Calculated properties

Within r2SCAN, CoMoTiV (F-43m, No. 216) is found to have a unit-cell edge length a of 5.997 Å, a crystal density of 7.815 g/cc, a mean nearest-neighbour (NN) spacing of 2.597 Å and a smallest interatomic separation of 2.597 Å.
A Co-for-Ru substitution (CoRu) (14-fold site) in Al2NbRhRu2 (P4mm, No. 99) (1 in 8) was studied in r2SCAN, where its unit-cell edge length a equals 3.031 Å, its unit-cell edge length c equals 9.164 Å, its avg. dopant–NN distance (14 neighbors) equals 2.810 Å and its change in cell volume per atom equals -1.227 %.
Within r2SCAN, CdGeK2O4 (I-4, No. 82) is found to have a unit-cell edge length a of 5.927 Å and a unit-cell edge length c of 7.546 Å.
Within HSE06, Al4O23PSc12 (P1, No. 1) is found to have a unit-cell edge length a of 8.419 Å, a b-axis length of 8.560 Å and a unit-cell edge length c of 8.581 Å.
Within r2SCAN, a Sn-for-Ge substitution (SnGe) (next to 2 Ge, 2 Ni and 4 Pd) in Ge4NiPd3 (Pm, No. 6) (1 in 16) is found to have a unit-cell edge length a of 5.740 Å, a b-axis length of 3.526 Å, a unit-cell edge length c of 6.190 Å, an avg. dopant–NN distance (8 neighbors) of 2.720 Å and a change in cell volume per atom of 1.379 %.
In experiments on Al (Fm-3m), the density is 2.699 g/cm³ (nominal density). hexagonal close-packed Al was studied in r2SCAN, where its unit-cell edge length a equals 2.825 Å, its unit-cell edge length c equals 4.640 Å, its crystal density equals 2.795 g/cc, its mean nearest-neighbour (NN) spacing equals 2.825 Å and its smallest interatomic separation equals 2.825 Å.
Within PBEsol, GeIrMnTi (F-43m, No. 216) is found to have a unit-cell edge length a of 5.940 Å, a crystal density of 11.65 g/cc, a mean nearest-neighbour (NN) spacing of 2.572 Å and a smallest interatomic separation of 2.572 Å.
AlMgPt (Pnma, No. 62) was studied in r2SCAN, where its unit-cell edge length a equals 6.444 Å, its b-axis length equals 4.024 Å and its unit-cell edge length c equals 7.769 Å.